DFT results

cubic IrV6Si (211) surface (F4132); DFT-r2SCAN; work function 4.18 eV
rhombohedral magnesium hexafluorostannate (R-3), element: Sn; r2SCAN, harmonic; root-mean-square displacement of Sn along one axis at 298 K by r2SCAN 0.079 Å
trigonal Zn5Cu5Li2 (P3m1); DFT-r2SCAN; width of the hyperbolic range of photon energy 0.00 eV; chroma C* 35; lightness L* 93; redness a* -6; yellowness b* 35; least plasma energy over polarisations 7.65 eV
Li13Cr3Mn2Si10HF10 (P4mm), (111) surface, no spin; DFT-r2SCAN (remark: may be polar); surface energy 1.01 J/m²